Computed values

Al$_2$Au (space group Fm-3m, cubic), solute Co atoms, rich limits set by the pure elements or spontaneous vacancies, ignoring other compounds by PBEsol on r2SCAN geometries (remark: the same calculation in r2SCAN missed its lab check) -> activation energy for Al-vacancy-mediated diffusion at equilibrium under Au-rich conditions, referenced to the most stable site 2.82 eV, equilibrium E$_a$ for Al-vacancy-assisted diffusion from the ground-state site, Al-rich 5.53 eV